With r²SCAN+rVV10 on rescaled rev-vdW-DF2 geometries, we obtain for an interstitial O atom beneath the NbSi2(10-12) surface with Si termination (most stable subsurface site within 2.15 Å of the surface, 1.0 O per nm²) (remark: the same calculation in rev-vdW-DF2 missed its lab check on pure metals) an energy of absorption of oxygen with respect to gaseous H2O minus H2 (negative when exothermic) of 0.61 eV and a ΔE relative to on-surface O of 2.21 eV. Calculations on an interstitial O atom beneath the Al3Ta(110) surface with Al termination (most stable subsurface site within 2.15 Å of the surface, 1.4 O per nm²) with rev-vdW-DF2 (remark: this method missed its lab check on pure metals) yield an energy of absorption of oxygen with respect to gaseous H2O minus H2 (negative when exothermic) of 0.28 eV and a ΔE relative to on-surface O of 1.91 eV. Calculations on an interstitial F atom beneath the Cu(111) surface (most stable subsurface site within 2.15 Å of the surface, 2.0 F per nm²) with r²SCAN+rVV10 on rescaled rev-vdW-DF2 geometries (remark: the same calculation in rev-vdW-DF2 missed its lab check on pure metals) yield an absorption energy E_abs of F referenced to HF(g) − 1/2 H2(g) (negative when exothermic) of 2.44 eV and a ΔE relative to on-surface F of 2.94 eV. With BEEF-vdW on rescaled rev-vdW-DF2 geometries, we obtain for an interstitial O atom just below the stepped (10-15) surface of ruthenium (most stable subsurface site within 2.15 Å of the surface, 1.0 O per nm²) (remark: the same calculation in rev-vdW-DF2 missed its lab check on pure metals) an energy of absorption of oxygen with respect to gaseous H2O minus H2 (negative when exothermic) of 2.20 eV and a ΔE relative to on-surface O of 2.88 eV. Calculations on an interstitial H atom beneath the PtSi(011) surface with Si termination (axes b < a < c, 1.3 H atoms/nm², most stable site up to 2.37 Å deep) with r²SCAN+rVV10 on rescaled rev-vdW-DF2 geometries (remark: the same calculation in rev-vdW-DF2 missed its lab check on pure metals; a host atom moved far off its site) yield an incorporation energy of H with μ_H = ½ E(H2) (gas-phase molecule, negative if exothermic) of 0.83 eV. With r²SCAN+rVV10 on rescaled rev-vdW-DF2 geometries, we obtain for interstitial H in the subsurface of Ni/Si-terminated NiSi(111) (axes b < a < c, 1.3 H atoms/nm², most stable site up to 2.15 Å deep) (remark: the same calculation in rev-vdW-DF2 missed its lab check on pure metals) an incorporation energy of H with μ_H = ½ E(H2) (gas-phase molecule, negative if exothermic) of 0.66 eV and a ΔE relative to on-surface H of 1.43 eV. Calculations on subsurface interstitial F under the Si-terminated Mo3Si(110) surface (1.5 F atoms/nm², most stable site 2.15 to 4.3 Å deep) with BEEF-vdW on rescaled rev-vdW-DF2 geometries (remark: the same calculation in rev-vdW-DF2 missed its lab check on pure metals) yield an absorption energy E_abs of F referenced to HF(g) − 1/2 H2(g) (negative when exothermic) of 4.35 eV and a ΔE relative to on-surface F of 5.51 eV. With BEEF-vdW on rescaled rev-vdW-DF2 geometries, we obtain for subsurface N interstitial at the Si-terminated (112) surface of tetragonal MoSi2 (most stable subsurface site within 2.15 Å of the surface, 1.2 N per nm²) (remark: the same calculation in rev-vdW-DF2 missed its lab check on pure metals) a nitrogen absorption energy (gas reference: NH3 minus 3/2 H2, negative for exothermic uptake) of 1.93 eV and a ΔE relative to on-surface N of 1.94 eV. Calculations on subsurface O interstitial at the Si-terminated (112) surface of tetragonal WSi2 (most stable subsurface site at depths of 2.15 to 4.3 Å, 1.2 O per nm²) with BEEF-vdW on rescaled rev-vdW-DF2 geometries (remark: the same calculation in rev-vdW-DF2 missed its lab check on pure metals) yield an energy of absorption of oxygen with respect to gaseous H2O minus H2 (negative when exothermic) of 2.93 eV and a ΔE relative to on-surface O of 3.87 eV. With RPBE on rescaled rev-vdW-DF2 geometries, we obtain for interstitial F in the subsurface of Al/Ir-terminated IrAl(110) (most stable subsurface site within 2.15 Å of the surface, 2.0 F per nm²) (remark: the same calculation in rev-vdW-DF2 missed its lab check on pure metals; a whole plane shifted sideways, so it may depend on the slab's size) an absorption energy E_abs of F referenced to HF(g) − 1/2 H2(g) (negative when exothermic) of 4.30 eV. With BEEF-vdW on rescaled rev-vdW-DF2 geometries, we obtain for an interstitial B atom just below the stepped (321) surface of molybdenum (most stable subsurface site within 2.15 Å of the surface, 1.8 B per nm²) (remark: the same calculation in rev-vdW-DF2 missed its lab check on pure metals) a boron absorption energy (gas reference: BH3 minus 3/2 H2, negative for exothermic uptake) of -0.11 eV and a ΔE relative to on-surface B of 0.96 eV. With r²SCAN+rVV10 on rescaled rev-vdW-DF2 geometries, we obtain for interstitial H in the subsurface of Co/Si-terminated CoSi2(110) (most stable subsurface site within 2.15 Å of the surface, 1.2 H per nm²) (remark: the same calculation in rev-vdW-DF2 missed its lab check on pure metals) an incorporation energy of H with μ_H = ½ E(H2) (gas-phase molecule, negative if exothermic) of 0.81 eV and a ΔE relative to on-surface H of 1.17 eV.